DFT results

La2ScZn (#99), (110) surface, 7.5 Å slab by SevenNet-l3i5 (machine-learned potential) → surface energy 0.56 J/m²
Cu2Pt3W (#123), (110) surface, 7.8 Å slab by EAM (force field) → surface energy 2.33 J/m²
CsLi2Sb (#59), (100) surface, 19.1 Å slab by r2SCAN+SOC (remark: doubtful: it includes the strain energy of another functional's geometry) → surface energy 0.46 J/m²
Nb2Ta (#139), (001) surface, 14.8 Å slab by PBEsol → surface energy 2.58 J/m²
LaIrGe (P63/mmc), (11-20) surface, 6.4 Å film by PBEsol → surface energy 1.48 J/m²
CdSbO2Cl (P21/m), (110) surface, 13.2 Å film by SG4 (remark: doubtful: it includes the strain energy of another functional's geometry) → surface energy 0.37 J/m²
Hf4NbZn5 (P4/mmm), (101) surface, 9.8 Å film by r2SCAN → surface energy 2.07 J/m²
AgF2 (#60), (010) surface, 10.6 Å slab by AM05 (remark: doubtful: it includes the strain energy of another functional's geometry) → surface energy 0.75 J/m²